Simulation summary

According to DFT (PBEsol), NaSb [P4/mmm] ((001) plane strained biaxially by +2%, remaining dimensions unchanged) has a D(E) averaged from about 0.2 eV below to about 0.2 eV above EF of 0.338 states/eV per atom, an average electron speed at the Fermi level of 11.33 10⁵ m/s, an E(ε) − E(0) of 5.315 meV atom⁻¹ and a mean in-plane stress (negative in compression) of 1.965 GPa.

At the DFT (PBE) level, Li2TaNbO6 [C2] ((001) plane strained biaxially by -1.5%) shows an E(ε) − E(0) of 4.802 meV atom⁻¹ and a mean in-plane stress (negative in compression) of -3.727 GPa.

According to DFT (PBEsol), HfSn2GeO8 [Pmmm] ((100) plane strained biaxially by +1.6%) has a calculated energy band gap of 1.07 eV.

Measurements on Ni (Fm-3m) find a bulk modulus of 186 GPa (300 K). At the DFT-LDA level, Ni [Fm-3m] shows a bulk modulus B0 of 259 GPa.

At the PET-OMat-S (machine-learned potential) level, CoSn [Pm-3m] shows a volume per atom of 15.7 A^3/atom.

According to PBE+U, BeZnS2 [R3m] has a volume per atom of 17.4 A^3/atom.

According to GFN1-xTB (tight binding), SnSi4C5 [R3m] (at 9 GPa) has a lowest Γ-point phonon frequency excluding acoustic modes (imaginary reported as negative) of 85.75 cm^-1.

According to PW91, Sr2AgInO4 [P4/mmm] has a calculated minimum direct band gap of 1.689 eV.

According to GFN1-xTB (tight binding), GeSi3 [P3m1] ((0001) plane strained biaxially by +1.5%) has a CBM effective mass of 0.31 m_e.

According to PBE+D3(BJ), W2S3Se [P3m1] (at 1.5 GPa) has a calculated energy band gap of 0.74 eV.

At the DFT (PBEsol) level, PdCoOS [R3m] (+2% biaxial strain in the (11-20) plane, other dimensions held) (remark: doubtful) shows a D(E) averaged from about 0.2 eV below to about 0.2 eV above EF of 0.461 states/eV per atom.

According to DFT (PBE), SrAg2ZrSe4 [Cmm2] (on the lattice of SrAg2ZrTe4) has a calculated energy band gap of 1.22 eV.